{"compound": "Cp adlayer on silicon-terminated TaSi2(10-12)", "system": "1.53 nm² cell", "method": "rev-vdW-DF2", "remark": "not checked against measurements", "E_f per adsorbate at 0.7 nm⁻² (average, referenced to CH4(g) and H2(g)) [eV]": 5.19, "E_f per adsorbate at 1.3 nm⁻² (average, referenced to CH4(g) and H2(g)) [eV]": 5.26, "E_f per adsorbate at 2.0 nm⁻² (average, referenced to CH4(g) and H2(g)) [eV]": 5.34, "E_f per adsorbate at 2.6 nm⁻² (average, referenced to CH4(g) and H2(g)) [eV]": 5.40, "E_f per adsorbate at 3.3 nm⁻² (average, referenced to CH4(g) and H2(g)) [eV]": 5.53, "E_f per adsorbate at 3.9 nm⁻² (average, referenced to CH4(g) and H2(g)) [eV]": 5.60}
{"compound": "aqueous cleavage of the Ge-F bond of [GeF5-F]²⁻ by water (helped by HF)", "system": "3 further explicit waters, etchant at 1 mol/L, dissociative path", "method": "ωB97M-V/SMD//B3LYP-D4", "remark": "this method missed its lab check; no saddle was found, so a constrained structure stands in for it; continuum solvation is poor at so high a charge", "second-transition-state electronic energy ΔE measured from the isolated reactants (Ge–O bond making) [kJ/mol]": 31.0}
{"compound": "C at the asymmetric 52.2° grain boundary (3 -4 0)/(2 -11 10) (Σ75) in bcc Mo", "system": "lowest arrangement found, 1.34 solute atoms per nm²", "method": "r2SCAN meta-GGA", "remark": "not checked against measurements", "segregation energy from its most stable site in bulk Mo, mean per solute atom (negative if bound) [eV]": -2.29}
{"compound": "orthorhombic rhodium silicide", "space_group": "Pnma, No. 62", "system": "unsupported Ø 0.75 nm nanowire with [010] axial orientation, made, 10 atoms per repeat, as Rh5Si5", "method": "r2SCAN meta-GGA", "remark": "magnetic here, unlike the bulk, perhaps spuriously; functionals differ widely on its moments; its moments gain little, and may vanish with more k-points", "largest local magnetic moment on any atom [μB]": 0.20, "lowest signed atom-resolved magnetic moment (positive along the largest moment) [μB]": -0.02, "signed sum of atomic magnetic moments in the 10-atom cell [μB]": 0.34}